crystal & space group & method & remark & energy of mixing from Ta2CS2 and Ta2CSe2 in the R-3m structure [meV/atom] \\
\hline
Ta2CSeS & P2/m & DFT-LDA & doubtful: it includes the strain energy of another functional's geometry & -0.779 \\